Calculated properties

When a 2-atom Zn cluster on bare TiN(100) (lowest form found, unreacted with the surface) is calculated with RPBE (remark: the same calculation in r2SCAN+rVV10 missed its lab check), the energy per atom relative to the bulk metal is 0.69 eV and the binding energy per atom against free atoms (positive if bound) is 0.05 eV.
When a 2-atom Al cluster on monolayer 1T-SnS2 (lowest form found, unreacted with the surface) is calculated with PBEsol (remark: the same calculation in r2SCAN+rVV10 missed its lab check; rests on an intact structure that is metastable against reacting with the surface), the energy per atom relative to the bulk metal is 0.93 eV and the binding energy per atom against free atoms (positive if bound) is 2.88 eV.